Computed values

Formula	Space group	Theory	Result
orthorhombic Ba2Ir4In13	Cmc21, No. 36	r2SCAN	bulk modulus 77 GPa
monoclinic Sb4(P2Se6)3	P21/c, No. 14	HSE06	calculated direct band gap 2.09 eV; calculated band gap in the presence of spin-orbit coupling 2.02 eV; calculated lowest direct bandgap including spin-orbit interaction 2.04 eV
rhombohedral Sc4MgRh2Zn	R-3m, No. 166	r2SCAN	average imaginary part of the interband relative permittivity (800–2500 nm) 28
hexagonal ZnIn	P63/mmc, No. 194	r2SCAN	DOS at E_F 0.30 per eV per atom